* Ag4La2MgZn3 (P-4m2): r²SCAN real permittivity ε′ at 633 nm -11, absorptive part ε_2 of the complex permittivity for 633 nm light 13
* Au2Ba5Zn5 (C2/m): r²SCAN real permittivity ε′ at 633 nm -6.4, absorptive part ε_2 of the complex permittivity for 633 nm light 12
* Ba2PdPt (P2_1/m): r²SCAN real permittivity ε′ at 633 nm 4.4, absorptive part ε_2 of the complex permittivity for 633 nm light 11
* AgAl4Au3Sr2 (P-4m2): r²SCAN real permittivity ε′ at 633 nm -10, absorptive part ε_2 of the complex permittivity for 633 nm light 15